## AsGePPbSn (No. 1)
HSE06 results
remark: without LO-TO splitting
ω_max(Γ): 311 cm-1

## Ba3Mg2O14Si4Sr (No. 8), uniaxially strained by +1% along [010]
r2SCAN results
volume: 14.9 Å3/atom

## Hf3Rh2PdAl3 (P-62m)
MS-B86bl results
volume: 16.9 Å3/atom

## B3InNP3 (No. 6), at a pressure of 12 GPa
PBEsol results
density of electronic states g(E) within roughly 0.2 eV on either side of the Fermi level: 0.242 states/eV per atom

## cesium hexafluoroaluminate (No. 87)
PBEsol results
softest optical mode frequency at q = 0 (negative if unstable): 28.13 cm-1
ε∞ (isotropic average): 2.334
long-wavelength refractive index n∞ averaged over polarisation directions: 1.528
birefringence Δn (ne − no): 0.007

## CuPdTi4 (No. 123), same cell size and shape as Zr4PdCu
r2SCAN results
average nearest-neighbor distance ⟨dNN⟩: 2.937 angstrom
average distance from the Ti site to its 13 nearest neighbors: 3.108 angstrom

## Al7Nb2Ni2Ta (No. 8), biaxially strained by +2% in the (100) plane
MACE-MPA-0 (machine-learned potential) results
volume: 15.5 Å3/atom

## BrCl2Li2Rb (No. 71), +1.6% axial strain along [010] at fixed cross-section
HSE06 results
remark: doubtful
hole eff. mass (directional harmonic avg.): 1.540 mₑ